Calculated properties

formula & space group & system & method & remark & formation energy [eV] \\
\hline
In$_{6}$Al$_{7}$ & R-3m, no. 166 & neutral missing Al atom (12-fold site), in the aluminum-rich limit, using a cell of 26 atoms & HSE06 hybrid DFT & doubtful: it includes the strain energy of another functional's geometry & 0.17 \\